Within PBEsol+D3(BJ), Cu2AlInTe4 [I-4] is found to have a hole mass (harmonic mean over directions) of 0.143 m_e.
Within PBE, RbAu3S2 (rubidium gold sulfide) [C2/m, No. 12] is found to have a hole mass (harmonic mean over directions) of 1.488 m_e.
Sc2O2Se [I4/mmm, No. 139] was studied in PBEsol, where its hole mass (harmonic mean over directions) equals 0.476 m_e.
TiO2-II [Pbcn, No. 60] (+1% uniaxial strain along [010]) was studied in PBEsol, where its hole mass (harmonic mean over directions) equals 1.088 m_e, its energy relative to the unstrained cell equals 0.585 meV/atom and its uniaxial stress, positive in tension equals 2.055 GPa. As measured, unstrained TiO2 (anatase, I41/amd) has a hole mass of 0.8 m_e.
Within PBEsol, orthorhombic La2TiO5 (-1% biaxial strain in the (001) plane) is found to have a hole mass (harmonic mean over directions) of 2.163 m_e, an energy relative to the unstrained cell of 1.615 meV/atom and a mean in-plane stress, positive in tension of -1.657 GPa.
Within LDA, BaSrZr2O6 (barium strontium zirconium oxide) [Fm-3m, No. 225] (-1.6% biaxial strain in the (001) plane) (remark: doubtful) is found to have a hole mass (harmonic mean over directions) of 1.193 m_e.
Within r2SCAN+D3(BJ)-ATM, MgIn2HfO6 (magnesium indium hafnium oxide) [P-3m1, No. 164] (+1.5% uniaxial strain along [11-20]) (remark: doubtful) is found to have a hole mass (harmonic mean over directions) of 1.708 m_e.
Within PBE, Cs2Zn2Cl3Br3 [P-6m2, No. 187] (+2.4% biaxial strain in the (10-10) plane, other dimensions held) (remark: doubtful) is found to have a hole mass (harmonic mean over directions) of 1.178 m_e.
Within PBEsol, YNbO4 (yttrium niobium oxide) [P2_1, No. 4] (+0.75% uniaxial strain along [001]) is found to have a hole mass (harmonic mean over directions) of 1.754 m_e, an energy relative to the unstrained cell of 0.346 meV/atom and a uniaxial stress, positive in tension of 1.264 GPa.
Within PBE, Cs2SnPbCl6 (cesium tin lead chloride) [P4/mmm, No. 123] (-2% biaxial strain in the (001) plane) is found to have a hole mass (harmonic mean over directions) of 0.120 m_e, an energy relative to the unstrained cell of 6.487 meV/atom and a mean in-plane stress, positive in tension of -1.538 GPa.
Within r²SCAN, LaFe3B4O12 [R32] (remark: not the ground state; doubtful) is found to have a hole mass (harmonic mean over directions) of 2.499 m_e.
Within r²SCAN, baddeleyite-type HfO2 is found to have a hole mass (harmonic mean over directions) of 2.485 m_e.
zinc-blende CdS [F-43m] was studied in PBEsol, where its hole mass (harmonic mean over directions) equals 0.264 m_e. Experiment gives CdS (P63mc) a hole mass of 0.8 m_e (300 K).
Within r²SCAN, SnSi2 (tin silicide) [Imm2, No. 44] (+1.12% shear strain between [010] and [001]) is found to have a hole mass (harmonic mean over directions) of 0.152 m_e, an energy relative to the unstrained cell of 0.579 meV/atom and a shear stress of 0.672 GPa.
Within PBE+D3, AlBNAs [P-6m2, No. 187] (+0.5% biaxial strain in the (0001) plane) is found to have a hole mass (harmonic mean over directions) of 1.016 m_e, an energy relative to the unstrained cell of 1.224 meV/atom and a mean in-plane stress, positive in tension of 2.470 GPa.
Within PBE+D3(BJ), SiPCl [Ima2, No. 46] (at 1 GPa) (remark: doubtful) is found to have a hole mass (harmonic mean over directions) of 2.083 m_e.
Sc2InAlN4 [Pmmm] (at 15 GPa) was studied in LDA, where its hole mass (harmonic mean over directions) equals 0.443 m_e.
Within PBE, Al2Ga2P3As [Pm, No. 6] (at 1 GPa) is found to have a hole mass (harmonic mean over directions) of 0.292 m_e.
MoWSe4 (molybdenum tungsten selenide) [P-3m1, No. 164] was studied in GFN1-xTB (tight binding), where its hole mass (harmonic mean over directions) equals 0.781 m_e.
CdZnSSe [Pmm2, No. 25] (at 1.5 GPa) was studied in PBEsol, where its hole mass (harmonic mean over directions) equals 0.242 m_e.
vacancy-ordered double perovskite Cs2PtCl6 [Fm-3m, No. 225] was studied in LDA, where its hole mass (harmonic mean over directions) equals 3.226 m_e.
trigonal Te (+0.5% biaxial strain in the (0001) plane) was studied in r²SCAN, where its hole mass (harmonic mean over directions) equals 0.289 m_e. In experiments on unstrained Te (P3121), the hole mass is 0.19 m_e (density-of-states).
Within RPBE, KBiHf2O6 (potassium bismuth hafnium oxide) [Pmm2, No. 25] (+3% uniaxial strain along [010]) (remark: doubtful) is found to have a hole mass (harmonic mean over directions) of 1.786 m_e.
Hg3Zn5S8 (mercury zinc sulfide) [Pm, No. 6] (+1% uniaxial strain along [010]) was studied in LDA, where its hole mass (harmonic mean over directions) equals 0.267 m_e, its energy relative to the unstrained cell equals 0.404 meV/atom and its uniaxial stress, positive in tension equals 0.677 GPa.